First-principles data

surface step Ti(C$_2$H$_5$)Br$_3$* + H* → TiBr$_3$* + C$_2$H$_6$* on γ-TiAl(110) terminated by Al by RPBE//rev-vdW-DF2 (remark: a much lower path may exist) => activation barrier from the separately adsorbed reactants 1.12 eV
isolated Ba⁰–Ir⁰ atom pair, lowest-lying state found, measured from the free-atom dissociation limit by scalar-relativistic Hartree-Fock (remark: not checked against measurements; lacks spin-orbit coupling, which matters here) => interaction energy (1.2 Å apart) 135.2 eV, interaction energy (1.3 Å apart) 85.22 eV, interaction energy (1.4 Å apart) 53.57 eV, interaction energy (1.5 Å apart) 33.36 eV, interaction energy (1.6 Å apart) 20.43 eV, interaction energy (1.8 Å apart) 7.153 eV
(0001)-oriented β-Si$_3$N$_4$ with surface concentrations of 6.0 × 10¹⁴ NH$_2$/cm² and 6.0 × 10¹⁴ NH/cm², surface N atom (bonded to 2 H and 2 Si; donating 2 H bonds to N; 1.4 Å below the adsorbate-free surface's top heavy atom) beside the adsorbed product of the step N-H* + WCl5 → N-WCl4* + HCl, adsorbed at a surface density of 0.67 × 10¹⁴ per cm² by r2SCAN on r2SCAN+rVV10 geometries (remark: the product may have lower forms) => Bader charge of N (ground state) -1.82 e, Bader charge of N (with the core hole, counting its charge) -1.55 e
polar orthorhombic (Pca21) Hf0.5Zr0.5O2 with Pb on 9.38% of the cation sites and compensating vacancies on 4.69% of the O sites, stress-free, one quasi-random Zr15Hf14Pb3O61 cell, uniform polarization reversal with oxygen crossing the cation planes, through Pbcm by DFT-LDA (remark: not checked against measurements) => switching barrier 113.4 meV per formula unit, energy of the reversed state relative to the start, with the dopants left in place 1.3 meV per formula unit, spontaneous polarization (half the charge switched along c) 61.4 μC/cm²
amorphous indium gallium zinc oxide with an atomic ratio of In:Ga:Zn = 4:1:1, O atom (of a hydroxyl; neighbours Ga at 1.90 Å (which has 4 O), Zn at 2.10 Å (5 O); H at 0.977 Å; 0.98 Å from the defect) at interstitial H (charge -1; as a hydroxyl; nearest metals Ga at 2.3 Å, In at 2.4 Å, In at 2.6 Å, Zn at 2.7 Å and In at 2.7 Å) by r2SCAN meta-GGA (remark: such values missed their lab check; a learned potential made the glass; metals trap two of the electrons, and in HSE06 such forms are almost never as stable as charge +1) => quadrupole coupling C_Q of ¹⁷O -5.91 MHz, field-gradient asymmetry η 0.54
amorphous indium gallium zinc oxide with an atomic ratio of In:Ga:Zn = 1:1:2, O atom (bonded to 2 Ga and 1 Zn; 2.66 Å from the defect) at an O vacancy (charge 0; the missing O was bonded to 1 Ga and 3 Zn; nearest metals Ga at 1.4 Å, Zn at 1.7 Å, Zn at 2.0 Å, Zn at 2.2 Å and In at 2.9 Å) by LAK on r2SCAN geometries (remark: such values missed their lab check; a learned potential made the glass) => quadrupole coupling C_Q of ¹⁷O 5.24 MHz
SiO$_2$(101) (α-cristobalite, single SiOH: 4.9 nm⁻²), reacted Zr(NEtMe)4 (turned into C12H34N4Zr (with H2 from the slab, on O)), adsorbed at a surface density of 0.61 × 10¹⁴ per cm² by r2SCAN on r2SCAN+rVV10 geometries (remark: other products may be lower) => shift of the vacuum level by the adsorbate (relative to the adsorbate-free surface) -1.43 eV
amorphous Ga-Zn oxide (Ga:Zn = 1:1), Zn atom (neighbours O at 1.87, 1.92 and 1.97 Å; nearest metal Ga at 2.90 Å; 2.08 Å from the defect) at an O vacancy (charge +1; the missing O was bonded to 1 Ga and 2 Zn; nearest metals Ga at 1.8 Å, Zn at 2.1 Å, Zn at 2.2 Å, Ga at 2.9 Å and Ga at 3.3 Å) by LAK on r2SCAN geometries (remark: a learned potential made the glass; this form is never the stable one in HSE06) => net s spin on the atom (in its PAW sphere) 0.039 electrons, net p spin on the atom (in its PAW sphere) 0.044 electrons, net d spin on the atom (in its PAW sphere) 0.008 electrons